Calculated properties

compound	space group	case	functional	remark	result	experimental value
ZrVNbN₃	P3m1, No. 156	-	vdW-DF3-opt1	-	calculated band gap 0.00 eV	-
ordered Ta₀.₇₅Nb₀.₂₅W	P4/mmm, No. 123	-	HSE	-	calculated band gap 0.00 eV	-
WZr₃Se₄Te₄	P3m1, No. 156	-	r²SCAN+rVV10	-	density 6.628 g/cm³; mean distance to the nearest neighbour 2.770 Å; lattice constant a 3.683 Å; lattice constant c 27.38 Å; mean distance from the Zr site to its 6 nearest neighbours 2.816 Å	-
InAl₃N₃P	Pm, No. 6	-	GGA-PBEsol	-	volume 13.7 Å³ per atom	-
ordered TiMoS₂.₅Te₁.₅	P3m1, No. 156	[11̄00] axis strained by +2.25%, remaining dimensions unchanged	HSE06+D3(BJ)	-	calculated band gap 0.00 eV	-
Ba₃Sr₃As₂PBr₃	Cm, No. 8	-	GAM	doubtful	electron effective mass 0.49 electron masses	-
ordered Rb₀.₅K₀.₅S₃	C2/m, No. 12	-	LDA	-	formation energy -0.53 eV per atom	-
Pd₃PtGe₄	Pm, No. 6	-	HSE	-	formation energy -0.58 eV per atom	-
HfZn2	P-3m1	-	HSE	-	calculated band gap 0.00 eV	HfZn2 (cubic Laves, MgCu2 type, Fd-3m): band gap 0 eV (a metal, no gap)
ordered Ga₀.₅Al₀.₅P	C2/m, No. 12	under 2 GPa	r²SCAN	doubtful	mean electronic relative permittivity 10.27; long-wavelength refractive index (mean over directions) 3.205	-
Al₂Ni₃In	R3̄m, No. 166	-	r²SCAN+rVV10	-	formation energy -0.10 eV per atom	-
ordered KCsS₀.₅Se₀.₅	P4mm, No. 99	-	GGA-PBEsol	-	lowest optical phonon at the zone centre (negative if imaginary) -41.55 cm⁻¹; mean electronic relative permittivity 3.988; onset of strong absorption (10 per μm) 2.997 eV; reflectance at 589 nm 16.92 %; refractive index at 589 nm 2.397; extinction coefficient at 589 nm 0.013	-
Sr₃Ca₃As₄P₂	P6̄2m, No. 189	-	GGA-PBEsol	-	volume 26.9 Å³ per atom	-
tin(IV) sulfide (SnS₂)	R3̄m, No. 166	under biaxial strain of -0.8% in the (0001) plane	r²SCAN+D3(BJ)	-	lowest optical phonon at the zone centre (negative if imaginary) 22.71 cm⁻¹	-
Pt₃TeSSe₄	P3m1, No. 156	under biaxial strain of +2% in the (0001) plane	r²SCAN+rVV10	-	density of states within about 0.2 eV of the Fermi level 0.299 states/eV per atom	-
Ti₆ZnSi	P6̄m2, No. 187	-	GGA-PBEsol	-	shear modulus (Hill average) 56.15 GPa; Young's modulus (Hill average) 147.6 GPa; elastic constant C11 195.1 GPa; elastic constant C12 112.1 GPa; elastic constant C13 82.97 GPa; elastic constant C33 245.6 GPa	-
ordered MgSe₀.₅Te₀.₅	P4/mmm, No. 123	-	r²SCAN	-	calculated band gap 1.28 eV	-
SnSiC	P3̄m1, No. 164	-	revTPSS	-	density of states within about 0.2 eV of the Fermi level 0.138 states/eV per atom	-
magnesium orthosilicate (Mg₂SiO₄)	Cmc2₁, No. 36	under biaxial strain of +2.4% in the (001) plane	HSE06+BSE	-	refractive index at 589 nm with excitons 1.814	unstrained Mg2SiO4 (olivine): refractive index 1.651 (at 589 nm, mean index)
ordered HgS₀.₇₅Se₀.₁₂₅Te₀.₁₂₅	R3m, No. 160	-	PET-OMat-S (machine-learned potential)	-	lowest optical phonon at the zone centre (negative if imaginary) 12.99 cm⁻¹	-
stannite Cu₂HgGeS₄	-	-	r²SCAN	-	formation energy -0.40 eV per atom	-
PtPdIn	C2/m, No. 12	-	PET-OMat-S (machine-learned potential)	-	lowest optical phonon at the zone centre (negative if imaginary) 62.05 cm⁻¹	-
TaCoPtZn	I4̄m2, No. 119	-	PET-OMat-S (machine-learned potential)	-	formation energy -0.40 eV per atom	-
ordered InSiTe₀.₅S₂.₅	Cm, No. 8	-	rVV10	-	bulk modulus 33 GPa	-
ordered Rb₂Sr₂As₀.₅P₀.₅Bi	I4mm, No. 107	constrained to the Cs₄Sr₄AsPBi₂ lattice	HSE	without LO-TO splitting	highest zone-center phonon 182 cm⁻¹	-
ordered Sc₀.₆In₀.₄N	R3̄m, No. 166	-	PET-OMAD-S (machine-learned potential)	-	formation energy -1.17 eV per atom	-
Cu₃NbS₂Te₂	Cmm2, No. 35	-	r²SCAN	-	volume 23.5 Å³ per atom	-
Ga₂Al₂AsBi₃	P3m1, No. 156	-	PET-OMat-S (machine-learned potential)	-	volume 31.2 Å³ per atom	-
ZrIrAl	P6₃/mmc, No. 194	-	GGA-PBEsol	-	formation energy -0.70 eV per atom	-
BaSrCuAs₂	Cmc2₁, No. 36	-	PBEsol+D3(BJ)	doubtful: it includes the strain energy of another functional's geometry	formation energy -0.78 eV per atom	-
FrInO2	I-42d	+1% uniaxial strain along [100]	r²SCAN	-	volume 21.9 Å³ per atom	-
Hf3TiCN3	Pm-3m	-	r²SCAN+SOC	-	formation energy -1.71 eV per atom	-